Simulation summary

compound, case, method, remark, enthalpy at 298 K relative to the separated reactants [kJ/mol]
the reactant complex of the gas-phase abstraction MoI4 + SiH3 → MoI3 + SiH3I, quartet, ωB97M-V//ωB97X-D3(BJ), not checked against measurements, -83.9